Calculated properties

| Crystal | Symmetry | System | Method | Remark | Result |
|---|---|---|---|---|---|
| Hf0.5Zr0.5O2:Ga (6.25 cat%) in the monoclinic P21/c phase with compensating V_O on 1.56% of sites | - | clamped to the polar phase's (001) plane at -2% biaxial strain, in its own lowest orientation, one quasi-random Hf15Zr15Ga2O63 cell | r2SCAN+rVV10 | - | effective coordination number of Ga 5.3; mean bond length of Ga 1.984 Å; effective coordination number of Hf 6.6; mean bond length of Hf 2.108 Å; effective coordination number of Zr 6.5; mean bond length of Zr 2.115 Å |
| rutile-phase TiO2 with 1 substitutional Sn on the Ti sublattice per 8-formula-unit supercell | - | (110) film at 0% biaxial strain, space group C2/m, the ideal rutile cell's axes a ≤ b | PBEsol on r2SCAN+rVV10 geometries | not checked against measurements | mean Born effective charge of Ti along a 6.06 e; mean Born effective charge of Ti along b 6.06 e; mean Born effective charge of Ti along c 7.39 e; mean Born effective charge of Sn along a 4.74 e; mean Born effective charge of Sn along b 4.74 e; mean Born effective charge of Sn along c 5.22 e |
| unmodified HfO2(001) in the monoclinic phase | - | ordered monolayer of the carboxylic acid C12H24O2 (R-COOH → RCOO* + H*, R = undecyl, H* on a surface anion) | optB88-vdW on rev-vdW-DF2 geometries | not checked against measurements; a small difference, which magnifies errors; at one density or more, includes a rearrangement of the surface | reaction energy per added molecule (on going from 2.53 to 3.79 per nm², negative if favourable) -3.6 eV |
| amorphous phase of InGaZnO4 (3 K/ps quench) | - | In atom (neighbours O at 2.19, 2.20, 2.22, 2.24 and 2.32 Å; nearest metal Zn at 3.05 Å; 1.97 Å from the defect) with the most spin in its sphere at an O vacancy (charge +1; the missing O was bonded to 2 In and 1 Ga; nearest metals In at 2.0 Å, Ga at 2.0 Å, In at 2.1 Å, Ga at 3.3 Å and Zn at 3.5 Å) | LAK on r2SCAN geometries | not checked against measurements; a learned potential made the glass; it may ionize in a larger cell; the isotropic part lacks core polarization; this form is never the stable one in HSE06 | isotropic ¹¹⁵In hyperfine coupling 3467 MHz; principal ¹¹⁵In hyperfine value (smallest in size) 3394 MHz; principal ¹¹⁵In hyperfine value (middle in size) 3398 MHz; principal ¹¹⁵In hyperfine value (largest in size) 3610 MHz |
| clean ruthenium (0001) surface | - | bis(cyclopentadienyl)ruthenium adsorbed on a full inhibitor layer of aniline (bound by aniline → C6H6N* + ½ H2; 1.9 per nm²), less one molecule per cell,, 1.57 nm² cell, gas at 10 Pa | transition-state theory on optB88-vdW//r2SCAN+rVV10 | not checked against measurements; with estimated vibrations | log10 of the equilibrium fractional coverage by the intact molecule, ignoring reactions (250 °C) 0.0 |
| pristine TiN(100) | - | reaction Ru(EtCp)2 → C14H17Ru* + H* (by C-H scission, on the surface's metal atoms; Ru(EtCp)2 = bis(ethylcyclopentadienyl)ruthenium) at a full inhibitor layer of N,N-dimethylaniline (bound by PhNMe2 → C8H10N* + ½ H2; 2.2 per nm²), 1.78 nm² cell | optB88-vdW//r2SCAN+rVV10 | not checked against measurements | reaction energy (from the separated reactants to the adsorbed products) 1.49 eV |
| Al3Sc | Pm-3m | Si migration by the vacancy mechanism, on Al's site, paired with a vacancy of Al | PBEsol on r2SCAN geometries | the same calculation in r2SCAN missed its lab check | activation energy of diffusion at a fixed vacancy concentration 0.90 eV |
| reaction Rh(cod)(Cp)* → Rh(cyclo[CH2CH2CHCHCH2CHCHCH])(Cp)* + H* on Rh(111) precovered with 10.2 H per nm² | - | 1.57 nm² cell, cod: 1,5-cyclooctadiene | harmonic transition-state theory on rev-vdW-DF2 | this method missed its lab check on clean surfaces' barriers; any barrier to entering the layer is left out; may be too fast, as any rise to the separated fragments isn't counted | log10 of the reaction probability per collision from the gas (300 °C, if the layer doesn't block it) 0.0 |
| gaseous InH3(NHMe2) | - | name: (dimethylamine)trihydridoindium | binary-encounter-Bethe (BEB) theory on Hartree-Fock orbitals with an ωB97M-V threshold | not checked against measurements | total electron-impact ionization cross section at 10 eV 0.171 Å²; total electron-impact ionization cross section at 12 eV 1.01 Å²; total electron-impact ionization cross section at 15 eV 2.38 Å²; total electron-impact ionization cross section at 20 eV 5.11 Å²; total electron-impact ionization cross section at 30 eV 9.09 Å²; total electron-impact ionization cross section at 50 eV 12.5 Å² |
| gaseous GeF(OH)3 | - | name: fluorotrihydroxygermane | CCSD(T)//ωB97X-D3(BJ) | not checked against measurements | vertical ionization energy 12.61 eV; adiabatic ionization energy 11.59 eV; adiabatic electron affinity 0.20 eV; anion vertical detachment energy 2.62 eV |
| monoclinic O2Zr | - | (V_O–V_Zr) defect complex, charge -1, spin 1/2, on the O site with 3 Zr at a mean 2.09 Å, about C1 symmetry, nucleus: O with 2 Zr at 1.93 to 2.00 Å, 2.82 Å from the atom with the most spin | hybrid DFT (HSE06) | this charge is never the stable one | principal ¹⁷O hyperfine value (smallest in size) -3.54 MHz; principal ¹⁷O hyperfine value (middle in size) -3.71 MHz; principal ¹⁷O hyperfine value (largest in size) -17.6 MHz; core-polarization part of the isotropic ¹⁷O hyperfine coupling 3.67 MHz |
| gas-phase reaction Ga(OEt)3 → GaH(OEt)2 + MeCHO | - | - | ωB97M(2)//PBE0-D3(BJ) | not checked against measurements | reaction enthalpy at 298 K 102.8 kJ/mol |
| Se on Ge's site in free-standing monolayer GeSe (puckered) | - | - | dielectric-dependent range-separated hybrid r2SCAN | a charge is only barely stable | highest stable charge 2 e; lowest stable charge -2 e |
| amorphous In-Ga-Zn-O (In:Ga:Zn = 1:1:2) | - | O atom (bonded to 1 In, 1 Ga and 1 Zn at 1.81 to 2.12 Å), defect-free, quenched sample 4 | HSE06 on r2SCAN geometries | such values missed their lab check; a learned potential made the glass | quadrupole coupling C_Q of ¹⁷O 3.86 MHz |
| TiO2(110) (rutile, clean surface) | - | surface Ti atom (bonded to 5 O, and to N of the adsorbate; 0.9 Å below the adsorbate-free surface's top heavy atom) beside the adsorbed product of the step SiMe3(NMe2) → SiMe3* + NMe2*, coverage 0.87 per nm² | r2SCAN+rVV10 | the product may have lower forms | shortest bond length Ti-O 1.97 Å; longest bond length Ti-O 2.33 Å; bond length Ti-N (to the adsorbate) 1.89 Å |
| the gas-phase reaction Sn(OiPr)4 → SnH(OiPr)3 + Me2CO | - | - | transition-state theory on ωB97M(2)//PBE0-D3(BJ) | not checked against measurements | log10 of the high-pressure rate constant in s⁻¹ (200 °C) -6.1; log10 of the high-pressure rate constant in s⁻¹ (300 °C) -2.5; log10 of the high-pressure rate constant in s⁻¹ (400 °C) 0.1 |
| BN | F-43m, No. 216 | silicon on a nitrogen site at a coherent twin boundary (CTB) on (111), a rotation twin, charge -1 | HSE06 on r2SCAN geometries | not checked against measurements | segregation energy (on the site nearest the fault plane, negative if bound, from the side of the polar fault on which the guest's energy is lower) -0.080 eV; segregation energy (on the lowest site near the fault, negative if bound, from the side of the polar fault on which the guest's energy is lower) -0.102 eV |
| gaseous SiH3N(C(CH3)(NCH3))(CH3) | - | - | PBE0-D3(BJ) | - | shortest C-H distance 1.090 Å; longest C-H distance 1.10 Å; shortest C-N distance 1.280 Å; longest C-N distance 1.44 Å; C-C distance 1.50 Å; Si-N distance 1.76 Å |
| Li3Pb | Fm-3m, No. 225 | r2SCAN structure | r2SCAN + Boltzmann transport with a constant relaxation time | this method missed its lab check on Hall coefficients for a constant mean free path | ordinary weak-field Hall coefficient at 295 K (negative if electron-like) 2.31 ×10⁻¹⁰ m³/C |
| cubic rocksalt (B1) GaN with 37.5% scandium substitution on the cation sublattice | - | stress-free, one quasi-random Ga30Sc18N48 cell | HSE06 on r2SCAN+rVV10 geometries | the same calculation in r2SCAN+rVV10 missed its lab check | energy relative to the wurtzite phase 357.6 meV per formula unit |
| bare Si(100) showing the p(2×2) buckled-dimer structure | - | reaction SiMe3Cl → SiMe3* + Cl* (dissociative adsorption), 1.18 nm² cell | r2SCAN+rVV10 | this method missed its lab check on barriers | activation barrier (from the adsorbed state) 0.35 eV; transition-state energy (relative to the separated reactants) -0.33 eV; reverse barrier 1.92 eV; overall barrier (largest rise from any state to a later one) 0.35 eV |
| (2×1)-reconstructed Si0.5Ge0.5(100) with each dimer atom capped by a single H | - | C atom (in CH3; bonded to 3 H, and to Si of the surface; one of 2 alike) of reacted InMe3 (split into CH3In (on Ge) and 2 × CH3 (on Si)), coverage 0.82 per nm² | HSE06 ΔSCF on r2SCAN+rVV10 geometries | its lab check passed, but had no case like this; one random arrangement of the alloy; other products may be lower | core-level C 1s binding energy (from the vacuum level of the adsorbate-free surface, calibrated to one measured line) 289.04 eV |
| (111)-oriented bixbyite In2O3 with 5.1 oxygen atoms per nm² of its clean surface exchanged for fluorine at 2 F per O | - | 1.78 nm² cell | rev-vdW-DF2//r2SCAN+rVV10 | a rebuilt layer, which a real surface needn't reach | shift of the vacuum level from the unmodified surface (against the potential deep in the slab) 0.65 eV |
| (110) surface of rock salt (Fm-3m) MgO | - | bare, lowest termination found | r2SCAN+rVV10 | not checked against measurements | surface energy 2.70 J/m² |
| a shorted capacitor of polar (Pca21) ZrO2 (001) between Mo-ended MoN(0001) electrodes | - | 8 cation planes thick, NiAs-type MoN strained to fit the film, abrupt single-domain model, polarization counted from cubic fluorite | PBEsol on r2SCAN+rVV10 geometries | not checked against measurements; the electrode is strained by up to 7.6% | out-of-plane electric field in the film (negative if it opposes the polarization) 3.8 MV/cm |
| thiophene adsorbed on bare α-Al2O3(0001) | - | coverage 0.73 per nm², intact | r2SCAN+rVV10 | - | net Bader charge on the adsorbate 0.03 e; vacuum level shift on adsorption -0.44 eV |
| gas-phase reaction C6H5NH2 + Si(NH2)4 → NH3 + Si(NH2)3(NHC6H5) | - | second reactant: a molecular model of an amino group; surface modeled: silicon nitride | ωB97M-V//ωB97X-D3(BJ) | - | Eckart tunneling factor at the highest transition state (100 °C) 2.2; Eckart tunneling factor at the highest transition state (200 °C) 1.6; Eckart tunneling factor at the highest transition state (300 °C) 1.4; Eckart tunneling factor at the highest transition state (400 °C) 1.3 |
| CW2 | Pbcn, No. 60 | - | r2SCAN+rVV10//rev-vdW-DF2 | not checked against measurements | harmonic enthalpy of formation at 298 K -0.036 eV/atom |
| aqueous [Hg(NH3)(OH)(H2O)2]⁺ | - | distorted seesaw, singlet | B3LYP-D4/C-PCM with no outer waters | - | highest harmonic wavenumber 3845 cm-1 |
| acid hydrolysis of the Si–C bond in Si(OH)3-CH2SiH3 (a cluster model of SiC or SiCO) by H3O⁺ in aqueous solution | - | 1 further explicit water, etchant at 1 mol/L, dissociative path | PBE0-D3(BJ)/SMD//B3LYP-D4 | this method missed its lab check; no saddle was found, so a constrained structure stands in for it; with so few waters the separated reactants lie too high, so the etchant seems too reactive | Gibbs energy of the second transition state relative to the separated reactants (Si-C breaks, 25 °C) 140.6 kJ/mol; Gibbs energy of the third transition state relative to the separated reactants (Si-O forms, 25 °C) 115.8 kJ/mol |
| Si2Ti | Fddd, No. 70 | S interstitial migration, at rest S takes a site of Si and pushes that atom out, with a the shortest axis and c the longest, in the slowest direction, along [100] | r2SCAN+rVV10 + harmonic transition-state theory on rescaled r2SCAN geometries and vibrations | not checked against measurements; most of the impurity would be trapped at vacancies, so a measured diffusivity would be lower | log10 of the diffusivity in m²/s (100 °C) -23.9; log10 of the diffusivity in m²/s (400 °C) -16.3; log10 of the diffusivity in m²/s (800 °C) -12.7; activation energy of diffusion (Arrhenius slope at 400 °C) 1.27 eV; log10 of the diffusion prefactor D0 in m²/s (400 °C) -6.8 |
| perovskite SrTiO3 with 1 In for Ti and 1 interstitial H in 8 formula units | - | lowest arrangement found, stress-free, space group P1, pseudocubic axes a ≤ b ≤ c, single domain at 0 K and fixed strain | DFT (LDA) | the same calculation in r2SCAN+rVV10 missed its lab check; the cell is polar, so this may be a frozen ferroelectric's response; omits the quantum motion that keeps real SrTiO3 non-polar | mean static permittivity 78.5; static permittivity along a 76.1; static permittivity along b 109; static permittivity along c 50.5 |